DFT results

tetragonal Na₂TlNbO₄ in I4̄2m by optB86b-vdW (remark: doubtful: it includes the strain energy of another functional's geometry) → heat of formation -2.1 eV/atom
rhombohedral Mg₂Zn₅S₇ in R3m by MS1 (remark: doubtful: it includes the strain energy of another functional's geometry) → heat of formation -1.0 eV/atom
orthorhombic HgZn₄S₃Se₂ in Imm2 by AM05 (remark: doubtful: it includes the strain energy of another functional's geometry) → heat of formation -0.6 eV/atom
orthorhombic Hf₂TiBi in Cmcm by r²SCAN → heat of formation -0.1 eV/atom
hexagonal PuMn₂ in P6₃/mmc by LDA (remark: doubtful) → heat of formation -0.1 eV/atom
monoclinic SnAsS₃ in C2/m by TPSS (remark: doubtful: it includes the strain energy of another functional's geometry) → heat of formation -0.2 eV/atom
tetragonal ordered Sr₂.₅Ca₀.₅Mg₂ in P4/mmm by OFR2 (remark: doubtful: it includes the strain energy of another functional's geometry) → heat of formation 0.0 eV/atom
orthorhombic CaPdS₂O in Cmcm by HSE06 (remark: doubtful: it includes the strain energy of another functional's geometry) → heat of formation -0.9 eV/atom
tetragonal CdPdPtGe₂ in I4̄m2 by r²SCAN → heat of formation -0.2 eV/atom
rhombohedral Sc₂MnZrO₆ in R3 by GGA-PBEsol → heat of formation -3.1 eV/atom
orthorhombic Sn₂C₃ in Imm2 by r²SCAN+rVV10 → heat of formation 1.1 eV/atom
orthorhombic MgCoGaO₄ in Imma by BEEF-vdW (remark: doubtful: it includes the strain energy of another functional's geometry) → heat of formation -1.9 eV/atom
orthorhombic RhNiCuAl in Pmmm by HSE06 (remark: doubtful: it includes the strain energy of another functional's geometry) → heat of formation -0.6 eV/atom
MoSiO2 in P3m1 by r²SCAN+rVV10 → heat of formation -1.3 eV/atom
hexagonal SrHOCl in P6₃mc by r²SCAN → heat of formation -2.4 eV/atom
monoclinic ZnCu₂SiTe₃S in Pc by r²SCAN → heat of formation -0.3 eV/atom